reaction AlH(N(CH3)2)* → Al(N(CH3)2)* + H* on Al-terminated θ-CuAl2(001)
functional: harmonic transition-state theory on rev-vdW-DF2
remark: this method missed its lab check on barriers
200 °C forward rate constant, log10(k/s⁻¹): 4.4
300 °C forward rate constant, log10(k/s⁻¹): 5.9
400 °C forward rate constant, log10(k/s⁻¹): 6.9
log10 of the reverse rate constant in s⁻¹ at 300 °C, per site at unit coverages: 9.4